A Zn-on-Ga antisite in IGZO in P2/m (cations ordered, energetically most favourable configuration at each charge) was studied in DD-r²SCAN (remark: not checked against measurements), where its ε(0/-1) − E_v equals 1.24 eV, its pressure derivative of the (0/-1) level position above the valence-band maximum equals -13 meV/GPa and its d[E_C − ε(0/-1)]/dP equals 36 meV/GPa.
Within G₀W₀@r²SCAN + r²SCAN relaxation energies, W on Hf's site in HfZrO4 in P-1 (an ordered alloy) (remark: spin-orbit coupling matters here, and is left out; less sure for a partly filled d or f shell; a charge may not be stable; the carriers may be the host's own; the host's gap may be too narrow; not converged with the cell's size; not checked against measurements) is found to have an ε(-1/-2) − E_v of 5.40 eV.
Within DFT-HSE06, Sb adatom on free-standing monolayer 2H-WS2 (remark: the carrier is lower when delocalised; such values missed their lab check) is found to have an ε(0/-1) − E_v of 2.71 eV, an E_c − ε(0/-1) of -0.35 eV and a (0/-1) charge transition level relative to the vacuum level of -3.40 eV.
An As-for-Al substitution in B3 aluminum antimonide was studied in DD-RSH-CAM (remark: spin-orbit coupling matters here, and is left out; a charge may not be stable), where its ε(+2/+1) − E_v equals 0.25 eV, its E_c − ε(+2/+1) equals 1.54 eV, its ε(0/-2) − E_v equals 1.78 eV and its E_c − ε(0/-2) equals 0.01 eV.
A F interstitial defect in tausonite (STO) was studied in r²SCAN with HSE06 band edges (remark: a lower state may be missing; the host's gap is unsure; the carriers probably lie mostly on the host's atoms), where its ε(+1/-1) − E_v equals 1.94 eV and its E_c − ε(+1/-1) equals 1.39 eV.
Within rev-vdW-DF2, Al adatom defect on a suspended 1T-HfSe2 monolayer (remark: a shallow level, mostly set by the cell's size; depends on the cell's size; such values missed their lab check) is found to have an ε(+1/0) − E_v of 0.37 eV, an E_c − ε(+1/0) of 0.20 eV and a (+1/0) charge transition level relative to the vacuum level of -5.32 eV.
Within DFT-HSE06, a B-for-O substitution in YAG (YAG) in Ia-3d (remark: a charge may not be stable; the carriers may be the host's own; the host's gap may be too narrow) is found to have an ε(-2/-3) − E_v of 6.24 eV and an E_c − ε(-2/-3) of 0.05 eV.
A Si interstitial defect in AsGeSe in Pnna was studied in DFT-HSE06 (remark: a lower state may be missing; this method missed its lab check), where its ε(+2/+1) − E_v equals 0.71 eV and its E_c − ε(+2/+1) equals 1.60 eV.